Compound; Case; Method; Remark; Al 2p3/2 binding energy (referenced to the vacuum level of the adsorbate-free surface, calibrated to one measured line) [eV]
bare (101̄0) face of AlN; "surface Al atom (bonded to 3 N, and to N of the adsorbate; level with the adsorbate-free surface's top heavy atom; one of 2 alike) beside the adsorbed product of the step N2H4 → NHNH2* + H* (N2H4 dissociates at a bond to H), coverage = 1.08/nm2"; r²SCAN ΔSCF on r²SCAN+rVV10 geometries; "its lab check passed, but had no case like this; its calibration, in a metal, may not carry over; the product may have lower forms"; 77.82
bare, unpassivated (0001) surface of the α polymorph of Al₂O₃; "surface Al atom (bonded to 3 O, and to O of the adsorbate; 0.3 Å above the adsorbate-free surface's top heavy atom; one of 3 alike) beside intact adsorbed Ti(OMe)4, coverage = 0.73/nm2"; r²SCAN ΔSCF on r²SCAN+rVV10 geometries; "its lab check passed, but had no case like this; its calibration, in a metal, may not carry over"; 78.55